Relaxed structures from a DFT study of Si on Al's site at the Al core of the 90° Shockley partial in AlAs (F-43m)

They can include metastable forms and reference structures, such as a clean host or a free molecule. Learned potentials proposed many of the starting structures, and made any amorphous part.

The defect in the dipole's cell (Al287As288Si, charge +1), relaxed in r2SCAN:
576
Lattice="19.6482 -19.728 0.0167 22.0094 19.728 -0.0284 0 0 16.0645" pbc="T T T"
As 20.446 -16.853 0.013
Al 22.747 -16.024 0.018
As 15.681 -13.556 0.009
As 22.633 -13.563 0.008
Al 18.007 -12.732 0.009
As 10.99 -10.263 0.022
As 17.978 -10.269 0.006
Al 20.3 -9.449 0.004
As 20.341 -6.987 0.005
As 27.233 -7.012 0.006
Al 22.66 -6.16 0.002
Al 29.539 -6.219 0.023
Al 8.611 -6.126 0.017
As 29.605 -3.751 0.019
As 8.517 -3.667 0.017
As 22.794 -3.697 0
Al 3.812 -2.866 0.009
Al 18.213 -2.871 0.001
As 18.581 -0.427 -0.006
Al 1.097 0.416 0.012
Al 7.928 0.392 0.033
As 35.475 2.834 0.009
As 21.195 2.875 -0.006
As 14.386 3.031 -0.007
Al 23.525 3.714 -0.007
Al 37.802 3.71 -0.015
Al 16.684 3.762 0.004
As 30.653 6.119 0.038
As 16.757 6.201 0.006
As 23.637 6.172 -0.001
Al 19.056 7.003 0
Al 25.967 6.989 0.005
Al 32.99 6.975 0.004
As 12.158 9.426 -0.013
As 19.068 9.454 0.007
As 26.001 9.453 0
Al 14.462 10.22 0.026
Al 21.37 10.283 -0.003
Al 28.328 10.28 0.012
As 21.323 12.743 -0.008
As 28.299 12.746 -0.006
Al 16.722 13.483 -0.003
Al 23.631 13.567 -0.012
As 23.511 16.026 -0.024
Al 18.883 16.829 -0.023
As 3.434 -0.417 0.069
Al 30.636 3.637 0.099
As 14.43 12.664 0.074
Al 31.921 -3.02 0.231
Al 13.966 0.638 0.269
As 32.476 -0.612 0.745
Al 11.638 0.595 1.404
As 34.777 -0.618 1.75
As 12.261 -3.578 1.858
As 28.852 -0.475 1.943
Al 24.375 0.428 1.934
Al 6.509 3.772 1.94
Al 8.703 6.997 1.932
As 16.98 -16.843 2.012
Al 19.294 -16.013 2.017
As 19.174 -13.557 2.015
As 26.059 -13.519 1.988
Al 14.479 -12.759 2.019
Al 21.483 -12.733 2.011
As 14.476 -10.276 2.013
As 21.45 -10.276 2.01
As 28.345 -10.293 2.007
Al 30.655 -9.526 2.006
Al 9.829 -9.399 2.034
Al 16.813 -9.447 2.016
Al 23.755 -9.446 2.009
As 30.643 -7.094 2.017
As 16.857 -6.977 2.02
As 23.789 -6.991 2.009
As 9.842 -6.905 2.022
Al 19.195 -6.16 2.014
Al 26.098 -6.188 2.006
Al 12.193 -6.065 1.952
As 5.03 -3.67 2.026
As 19.333 -3.697 2.019
As 26.198 -3.726 2.001
Al 35.149 -3.05 2.018
Al 21.672 -2.86 2.004
Al 28.503 -2.934 2.017
Al 14.705 -2.822 1.986
As 22.024 -0.41 1.986
Al 17.546 0.408 2.032
Al 39.317 0.432 1.968
As 4.255 2.87 2.013
As 17.768 2.869 2.006
As 24.695 2.877 1.991
As 10.954 2.977 1.97
Al 34.199 3.589 2.02
Al 20.073 3.705 2.007
Al 27.062 3.683 2.002
Al 13.256 3.817 1.998
As 34.15 6.086 2.003
As 13.307 6.243 1.999
As 20.181 6.163 2.009
As 27.143 6.152 2.009
Al 15.621 6.995 2.014
Al 22.49 7 2.008
As 15.614 9.435 2.032
As 22.523 9.462 2.007
As 29.516 9.45 2.021
Al 17.912 10.255 2.016
Al 24.841 10.29 2.007
As 17.867 12.707 2.016
As 24.81 12.755 2
Al 20.158 13.547 2.002
Al 27.132 13.592 2.004
As 20.035 16.006 1.987
Al 22.323 16.848 1.982
As 21.985 19.303 1.983
Al 32.934 -6.31 2.123
Al 7.356 -2.798 2.06
As 15.266 -0.422 2.062
Al 4.634 0.417 2.053
Al 29.487 6.964 2.05
As 7.014 -0.343 2.172
As 31.766 2.784 2.154
As 32.89 -3.874 2.267
Al 31.08 0.414 2.478
As 11.809 -0.402 3.694
Al 11.2 -2.779 3.929
As 38.112 -0.425 3.918
Al 27.703 0.417 3.898
Al 35.735 0.418 3.886
Si 9.868 3.806 3.94
As 20.448 -16.852 4.022
Al 22.745 -16.019 4.025
As 15.678 -13.564 4.022
As 22.627 -13.566 4.02
Al 18.005 -12.738 4.021
Al 24.918 -12.735 4.012
As 10.992 -10.273 4.035
As 17.98 -10.276 4.02
As 24.883 -10.288 4.015
Al 20.301 -9.454 4.018
Al 27.185 -9.497 4.008
Al 13.317 -9.401 4.014
As 27.187 -7.059 4.015
As 20.344 -6.994 4.018
As 13.339 -6.91 3.994
Al 29.501 -6.341 4.024
Al 22.658 -6.162 4.015
Al 15.7 -6.124 4.026
Al 8.684 -6.012 4.034
As 29.492 -3.922 4.009
As 36.28 -3.778 4.048
As 15.805 -3.656 4.036
As 22.788 -3.703 4.011
As 8.713 -3.491 4.038
Al 3.791 -2.876 4.024
Al 18.19 -2.855 4.023
Al 25.106 -2.88 4.005
As 3.438 -0.424 4.015
As 25.403 -0.424 3.976
Al 1.118 0.42 3.997
Al 14.106 0.381 4.047
Al 20.922 0.421 4.026
As 28.214 2.84 4.033
As 14.336 2.857 3.969
As 21.21 2.875 4.012
As 35.453 2.861 4.008
As 7.639 3.029 3.989
Al 16.637 3.689 4.008
Al 23.539 3.711 4.004
Al 37.797 3.702 3.986
As 16.727 6.147 4.021
As 9.861 6.182 3.956
As 23.651 6.175 4.011
Al 12.183 7.003 4.007
Al 19.033 6.973 4.016
Al 25.98 7.002 4.014
Al 32.992 6.964 4.018
As 12.138 9.436 4.017
As 19.056 9.429 4.019
As 26.024 9.475 4.012
Al 14.461 10.197 4.047
Al 21.358 10.269 4.015
Al 28.355 10.321 4.021
As 21.315 12.728 4.009
As 28.36 12.809 4.007
Al 16.718 13.492 4.032
Al 23.621 13.557 4.005
As 23.496 16.015 3.992
Al 18.877 16.848 3.985
As 18.579 -0.412 4.079
As 30.649 6.112 4.082
As 14.443 12.634 4.091
Al 30.623 3.63 4.15
Al 31.702 -3.045 4.27
Al 8.054 0.586 4.252
As 31.188 -0.626 4.804
Al 10.358 0.578 5.369
As 28.876 -0.62 5.78
As 34.805 -0.482 5.926
Al 39.298 0.42 5.935
As 10.938 2.957 5.87
As 16.961 -16.852 6.023
Al 19.282 -16.024 6.029
As 19.166 -13.565 6.031
As 26.057 -13.521 6.034
Al 14.514 -12.72 6.031
Al 21.477 -12.742 6.031
As 21.442 -10.284 6.029
As 28.345 -10.292 6.007
As 14.492 -10.25 6.019
Al 23.746 -9.457 6.022
Al 30.65 -9.505 6.047
Al 9.83 -9.402 6.042
Al 16.827 -9.438 6.027
As 16.87 -6.976 6.022
As 23.774 -7.004 6.025
As 9.842 -6.908 6.039
Al 19.204 -6.16 6.025
Al 26.083 -6.218 6.025
Al 12.191 -6.065 6.023
As 26.158 -3.766 6.022
As 5.009 -3.697 6.023
As 19.342 -3.702 6.021
As 12.253 -3.575 6.022
Al 28.466 -3.041 6.005
Al 21.679 -2.866 6.022
Al 35.124 -2.947 6.037
Al 7.323 -2.808 6.027
As 22.039 -0.418 6.027
Al 24.357 0.439 6.004
As 4.245 2.875 6.006
As 17.746 2.862 6.022
As 24.68 2.887 6.02
Al 13.272 3.742 5.961
Al 20.064 3.694 6.018
Al 27.033 3.706 6.019
Al 6.51 3.768 6.044
As 13.296 6.184 6.008
As 20.175 6.156 6.023
As 27.134 6.169 6.029
As 34.197 6.164 6.026
Al 8.704 6.993 6.001
Al 15.606 6.974 6.031
Al 22.488 6.989 6.019
As 22.52 9.451 6.021
As 29.511 9.466 6.036
Al 17.911 10.237 6.027
Al 24.838 10.278 6.019
As 17.875 12.687 6.028
As 24.802 12.741 6.012
Al 20.158 13.551 6.015
Al 27.122 13.573 6.01
As 20.036 16.015 5.996
Al 22.325 16.855 5.998
As 22.002 19.314 5.973
As 30.641 -7.069 6.052
Al 32.943 -6.302 6.111
Al 14.669 -2.801 6.064
As 6.752 -0.398 6.093
Al 4.473 0.41 6.057
Al 17.386 0.414 6.075
Al 34.276 3.7 6.051
Al 29.476 6.987 6.065
As 15.609 9.418 6.053
As 32.907 -3.862 6.197
As 15 -0.354 6.193
As 31.944 2.836 6.174
Al 32.593 0.456 6.489
As 10.225 -0.387 7.675
Al 10.843 -2.781 7.93
Al 27.942 0.421 7.915
Al 35.961 0.399 7.886
As 20.448 -16.853 8.033
Al 22.749 -16.024 8.035
As 15.681 -13.556 8.042
As 22.634 -13.563 8.036
Al 18.007 -12.732 8.042
Al 24.917 -12.698 8.037
As 17.978 -10.268 8.04
As 24.898 -10.251 8.03
Al 27.211 -9.466 8.022
Al 13.326 -9.426 8.033
Al 20.3 -9.448 8.039
As 13.368 -6.952 8.01
As 20.341 -6.986 8.039
As 27.232 -7.011 8.03
Al 22.659 -6.16 8.035
Al 8.613 -6.12 8.049
Al 15.719 -6.149 8.034
As 29.605 -3.751 8.05
As 36.276 -3.798 8.025
As 8.521 -3.658 8.048
As 15.854 -3.692 8.031
As 22.794 -3.696 8.033
Al 3.813 -2.865 8.041
Al 18.215 -2.871 8.035
Al 25.116 -2.866 8.024
As 18.585 -0.428 8.03
As 25.561 -0.419 7.954
As 38.263 -0.435 7.974
Al 1.101 0.416 8.042
Al 20.903 0.423 8.016
As 35.476 2.834 8.041
As 7.626 2.876 8.018
As 21.196 2.875 8.029
As 28.244 2.861 8.005
As 14.378 3.008 8.004
Al 23.526 3.714 8.027
Al 37.802 3.71 8.017
Al 9.862 3.783 7.955
Al 16.673 3.753 8.023
As 9.861 6.216 7.989
As 16.754 6.195 8.04
As 23.638 6.172 8.032
Al 12.168 6.99 8.019
Al 19.053 7 8.033
Al 25.967 6.99 8.038
Al 32.99 6.976 8.037
As 12.158 9.425 8.024
As 19.067 9.452 8.038
As 26.002 9.455 8.033
Al 21.369 10.282 8.029
Al 28.329 10.283 8.044
As 21.323 12.742 8.024
As 28.302 12.75 8.027
Al 16.721 13.482 8.03
Al 23.631 13.567 8.02
As 23.511 16.027 8.007
Al 18.883 16.829 8.009
As 10.99 -10.263 8.055
Al 29.539 -6.219 8.054
As 3.44 -0.416 8.1
Al 7.929 0.399 8.07
Al 30.636 3.637 8.132
As 30.653 6.119 8.071
Al 14.462 10.218 8.062
As 14.43 12.663 8.107
Al 31.921 -3.02 8.263
Al 13.979 0.602 8.287
As 32.476 -0.611 8.777
Al 11.657 0.6 9.4
As 34.778 -0.616 9.782
As 12.258 -3.569 9.889
As 10.971 2.931 9.939
As 16.984 -16.842 10.042
Al 19.299 -16.014 10.044
As 19.176 -13.558 10.046
As 26.066 -13.525 10.023
Al 21.486 -12.737 10.045
As 14.477 -10.276 10.047
As 21.453 -10.278 10.042
As 28.34 -10.277 10.029
Al 30.654 -9.521 10.044
Al 23.758 -9.448 10.043
As 30.644 -7.089 10.048
As 23.791 -6.992 10.04
Al 19.195 -6.16 10.049
Al 26.1 -6.19 10.036
Al 12.192 -6.057 9.985
As 26.199 -3.727 10.032
Al 21.672 -2.861 10.038
Al 28.503 -2.934 10.049
Al 14.703 -2.817 10.02
As 28.852 -0.475 9.975
As 22.023 -0.41 10.022
Al 24.374 0.427 9.968
Al 39.32 0.433 9.999
As 4.229 2.868 10.03
As 17.756 2.87 10.034
As 24.694 2.877 10.026
Al 20.063 3.705 10.038
Al 27.061 3.683 10.035
Al 6.485 3.758 10.004
Al 13.235 3.799 10.003
As 34.151 6.086 10.035
As 13.301 6.232 10.039
As 20.179 6.163 10.041
As 27.142 6.152 10.041
Al 8.711 7.014 9.997
Al 15.61 6.99 10.048
Al 22.488 6.999 10.04
As 22.523 9.461 10.039
Al 17.912 10.254 10.047
Al 24.84 10.29 10.04
As 17.868 12.707 10.048
As 24.81 12.755 10.032
Al 20.158 13.548 10.034
Al 27.132 13.593 10.036
As 20.037 16.007 10.018
Al 22.324 16.849 10.014
As 21.989 19.305 10.014
Al 14.48 -12.758 10.052
Al 9.829 -9.396 10.066
Al 16.814 -9.446 10.05
As 16.857 -6.976 10.055
As 9.842 -6.902 10.055
As 5.031 -3.669 10.057
As 19.332 -3.696 10.054
Al 35.15 -3.048 10.05
Al 7.357 -2.794 10.092
As 15.272 -0.421 10.104
Al 4.644 0.421 10.086
Al 17.547 0.409 10.067
Al 34.2 3.59 10.053
Al 29.487 6.965 10.082
As 15.615 9.432 10.065
As 29.516 9.451 10.053
Al 32.935 -6.307 10.156
As 7.026 -0.344 10.21
As 31.767 2.784 10.187
As 32.891 -3.872 10.299
Al 31.081 0.414 10.51
As 11.791 -0.387 11.714
As 38.115 -0.422 11.949
Al 27.704 0.416 11.931
Al 35.738 0.42 11.918
Al 24.925 -12.74 12.046
As 24.886 -10.29 12.047
Al 27.187 -9.493 12.04
Al 13.317 -9.397 12.046
As 27.187 -7.056 12.047
As 13.337 -6.906 12.026
Al 22.661 -6.163 12.047
As 29.492 -3.92 12.041
As 22.79 -3.704 12.043
Al 25.108 -2.883 12.038
Al 11.198 -2.763 11.961
As 3.443 -0.422 12.047
As 25.404 -0.426 12.009
Al 1.123 0.422 12.028
As 14.319 2.865 11.997
As 21.202 2.875 12.044
As 35.457 2.862 12.04
As 7.57 3.009 12.029
Al 16.619 3.688 12.039
Al 23.534 3.71 12.036
Al 37.802 3.703 12.018
Al 9.868 3.782 11.985
As 9.864 6.227 11.99
As 23.649 6.174 12.043
Al 12.159 7.022 12.039
Al 19.028 6.973 12.048
Al 25.979 7.002 12.046
As 12.153 9.455 12.049
As 26.023 9.474 12.044
Al 21.358 10.269 12.047
As 21.316 12.729 12.041
As 28.36 12.808 12.039
Al 23.622 13.558 12.037
As 23.497 16.016 12.024
Al 18.881 16.852 12.017
As 20.445 -16.852 12.054
Al 22.743 -16.024 12.058
As 15.68 -13.564 12.054
As 22.63 -13.569 12.053
Al 18.007 -12.739 12.053
As 10.992 -10.272 12.067
As 17.982 -10.277 12.052
Al 20.304 -9.456 12.051
As 20.346 -6.995 12.05
Al 29.501 -6.339 12.056
Al 15.698 -6.119 12.06
Al 8.683 -6.009 12.066
As 36.284 -3.773 12.08
As 15.8 -3.651 12.073
As 8.713 -3.491 12.07
Al 3.792 -2.875 12.056
Al 18.186 -2.851 12.058
As 18.574 -0.408 12.118
Al 14.088 0.391 12.076
Al 20.917 0.421 12.062
As 28.214 2.84 12.065
As 16.724 6.146 12.052
As 30.649 6.112 12.114
Al 32.992 6.965 12.05
As 19.056 9.429 12.05
Al 14.468 10.21 12.079
Al 28.354 10.321 12.053
As 14.449 12.644 12.123
Al 16.724 13.499 12.064
Al 30.623 3.63 12.182
Al 31.703 -3.044 12.302
Al 8.047 0.608 12.306
As 31.189 -0.625 12.836
Al 10.366 0.6 13.425
As 28.877 -0.62 13.812
As 28.341 -10.276 14.049
As 14.493 -10.249 14.05
Al 28.467 -3.041 14.038
As 34.806 -0.48 13.958
Al 24.357 0.438 14.036
Al 39.3 0.422 13.967
As 10.982 2.935 13.986
Al 13.266 3.735 14.011
Al 20.055 3.693 14.05
As 13.295 6.184 14.03
Al 8.713 7.011 14
As 24.8 12.738 14.044
Al 20.16 13.553 14.047
Al 27.12 13.569 14.042
As 20.037 16.016 14.029
Al 22.326 16.856 14.03
As 22.004 19.316 14.004
As 16.964 -16.851 14.058
Al 19.287 -16.025 14.065
As 19.167 -13.566 14.065
As 26.064 -13.524 14.067
Al 14.515 -12.72 14.062
Al 21.479 -12.745 14.062
As 21.445 -10.286 14.062
Al 23.75 -9.458 14.053
Al 30.65 -9.5 14.073
Al 9.829 -9.402 14.074
Al 16.827 -9.438 14.058
As 30.642 -7.064 14.085
As 16.87 -6.976 14.053
As 23.776 -7.005 14.058
As 9.841 -6.909 14.07
Al 32.944 -6.299 14.142
Al 19.205 -6.16 14.056
Al 26.086 -6.22 14.06
Al 12.188 -6.06 14.055
As 26.16 -3.768 14.056
As 5.006 -3.702 14.056
As 19.342 -3.702 14.053
As 12.245 -3.57 14.056
Al 21.679 -2.866 14.053
Al 35.126 -2.944 14.069
Al 7.319 -2.815 14.06
Al 14.659 -2.79 14.1
As 6.747 -0.414 14.132
As 22.039 -0.419 14.06
Al 4.474 0.411 14.093
Al 17.369 0.419 14.111
As 4.219 2.873 14.056
As 17.734 2.866 14.056
As 24.678 2.887 14.05
Al 27.032 3.705 14.05
Al 34.277 3.7 14.083
Al 6.486 3.757 14.053
As 20.173 6.155 14.054
As 27.133 6.169 14.06
As 34.198 6.164 14.057
Al 15.6 6.976 14.06
Al 22.486 6.988 14.05
Al 29.475 6.986 14.097
As 15.612 9.421 14.084
As 22.519 9.45 14.053
As 29.511 9.465 14.068
Al 17.913 10.239 14.06
Al 24.836 10.276 14.051
As 17.878 12.689 14.06
As 32.909 -3.859 14.229
As 14.975 -0.339 14.233
As 31.945 2.836 14.206
Al 32.594 0.457 14.521
As 10.225 -0.398 15.734
Al 27.943 0.421 15.947
Al 35.961 0.399 15.919
As 13.368 -6.952 16.04
Al 10.837 -2.79 15.973
As 25.561 -0.419 15.985
As 38.263 -0.434 16.005
Al 20.901 0.423 16.046
As 7.627 2.871 16.033
As 28.244 2.861 16.037
Al 9.86 3.786 15.982
As 9.861 6.219 16.004
Al 12.169 6.991 16.035
Al 24.916 -12.696 16.054
As 24.898 -10.25 16.065
Al 27.211 -9.467 16.061
Al 13.325 -9.426 16.063
Al 15.719 -6.148 16.064
As 36.276 -3.797 16.057
As 15.852 -3.69 16.059
Al 25.117 -2.866 16.056
